Calculated properties

Within r²SCAN, Zr2PtZn in P4/mmm, #123 is found to have a reflectance (450 nm) of 44 %, a reflectance (550 nm) of 56 %, a reflectance (633 nm) of 59 % and a reflectance (650 nm) of 59 %.

SrAlSi in P63/mmc, #194 was studied in r²SCAN, where its reflectance (450 nm) equals 39 %, its reflectance (550 nm) equals 38 %, its reflectance (633 nm) equals 29 % and its reflectance (650 nm) equals 27 %.

Within r²SCAN, Ca2Mg2GeSi in P-6m2, #187 is found to have a reflectance (450 nm) of 53 %, a reflectance (550 nm) of 60 %, a reflectance (633 nm) of 61 % and a reflectance (650 nm) of 60 %.

Within r²SCAN, YMgAl2 in P4/mmm, #123 is found to have a reflectance (450 nm) of 63 %, a reflectance (550 nm) of 60 %, a reflectance (633 nm) of 58 % and a reflectance (650 nm) of 58 %.

TaW2Mo3 in P4/mmm, #123 was studied in r²SCAN, where its reflectance (450 nm) equals 56 %, its reflectance (550 nm) equals 53 %, its reflectance (633 nm) equals 58 % and its reflectance (650 nm) equals 59 %.

CaLaRh2N2 in P-4m2, #115 was studied in r²SCAN, where its reflectance (450 nm) equals 51 %, its reflectance (550 nm) equals 52 %, its reflectance (633 nm) equals 53 % and its reflectance (650 nm) equals 54 %.

Within r²SCAN, PdAg2Au in I4/mmm, #139 is found to have a reflectance (450 nm) of 49 %, a reflectance (550 nm) of 54 %, a reflectance (633 nm) of 61 % and a reflectance (650 nm) of 63 %.

Within r²SCAN, Zr2VIr3 in P63/mmc, #194 is found to have a reflectance (450 nm) of 59 %, a reflectance (550 nm) of 60 %, a reflectance (633 nm) of 61 % and a reflectance (650 nm) of 61 %.